DFT results

compound, system, functional, remark, out-of-plane internal field E_int in the film (positive if parallel to the polarization) [MV/cm]
a shorted capacitor of polar (Pca21) Hf0.5Zr0.5O2 (111) between Mo-ended MoN(0001) electrodes, "6 cation planes thick, ordered alloy, NiAs-type MoN strained to fit the film, abrupt single-domain model, polarization counted from cubic fluorite", RPBE on r²SCAN+rVV10 geometries, not checked against measurements; the electrode is strained by up to 5.4%, -1.7
short-circuited Ru(0001)/Hf0.5Zr0.5O2(111)/Ru(0001) capacitor with a polar Pca2_1 film, "6 cation planes thick, ordered alloy, hcp Ru strained to fit the film, abrupt single-domain model, polarization counted from cubic fluorite, with 1 O removed for each outermost cation at its top interface, polarized away from the top interface", LDA on r²SCAN+rVV10 geometries, not checked against measurements, 2.5
a shorted capacitor of wurtzite AlN (0001) between W-ended WN(0001) electrodes, "8 cation planes thick, NiAs-type WN strained to fit the film, abrupt single-domain model", r²SCAN+rVV10, not checked against measurements, 4.2
a shorted capacitor of polar (Pca21) Hf0.5Zr0.5O2 (111) between N-ended WN(0001) electrodes, "6 cation planes thick, ordered alloy, NiAs-type WN strained to fit the film, abrupt single-domain model, polarization counted from cubic fluorite", LDA on r²SCAN+rVV10 geometries, not checked against measurements; an electrode reconstructed, 3.8
short-circuited LaNiO3(001)/wurtzite AlN(0001)/LaNiO3(001) capacitor with NiO2-terminated electrodes, "8 cation planes thick, cubic perovskite LaNiO3 strained to fit the film, single domain", r²SCAN+rVV10, not checked against measurements; an electrode reconstructed; an interface reacted; sensitive to spin, 0.7
a shorted capacitor of wurtzite Al0.75Sc0.25N (0001) between Co(0001) electrodes, "8 cation planes thick, ordered alloy with zigzag chains of the rarer cation, hcp Co strained to fit the film, abrupt single-domain model", PBEsol on r²SCAN+rVV10 geometries, not checked against measurements; an electrode reconstructed, 1.5
short-circuited metal-ferroelectric-metal capacitor of P4mm BaTiO3(001) with SrO-terminated SrRuO3(001) as the metal, "monodomain ferroelectric of 17 cation planes with TiO2 terminations, cubic-perovskite-type SrRuO3 epitaxially strained to it, atomically sharp interfaces", LDA on r²SCAN+rVV10 geometries, not checked against measurements; a band edge may be pinned at the Fermi level, -2.0
wurtzite-type AlN(0001) capacitor with Si-terminated NiSi2(111) electrodes at zero bias, "t = 8 cation planes, NiSi2 (C1, fluorite) strained to film, abrupt, single-domain", LDA on r²SCAN+rVV10 geometries, not checked against measurements; the electrode is strained by up to 5.8%; an electrode reconstructed, 5.0
wurtzite-type AlN(0001) capacitor with Ti-terminated TiN(111) electrodes at zero bias, "16 cation monolayers, single-domain state, abrupt contacts to rs-TiN strained onto the film", TASK on r²SCAN+rVV10 geometries, not checked against measurements; sensitive to spin, 1.4
"short-circuited metal-insulator-metal stack (metal: Rh(111), insulator: wurtzite GaN(0001))", "monodomain ferroelectric 8 cation layers thick, fcc Rh constrained to its in-plane lattice, abrupt interfaces", r²SCAN+rVV10, not checked against measurements, 0.9
polar orthorhombic Hf0.5Zr0.5O2(001) thin film (space group Pca2_1) with silicon-terminated CoSi2(001) top and bottom electrodes shorted together, "8 cation planes across the film, ordered alloy configuration, misfit taken up by straining the fluorite-type CoSi2, abrupt single-domain approximation, P measured from cubic fluorite", PBEsol on r²SCAN+rVV10 geometries, not checked against measurements; the electrode is strained by up to 5.1%, -0.4
a shorted capacitor of wurtzite Al0.67Sc0.33N (0001) between Mo(110) electrodes, "8 cation planes thick, ordered alloy with zigzag chains of the rarer cation, bcc Mo strained to fit the film, abrupt single-domain model, with 2/3 N added for each outermost cation at its top interface, polarized toward the top interface", RPBE on r²SCAN+rVV10 geometries, not checked against measurements, 3.1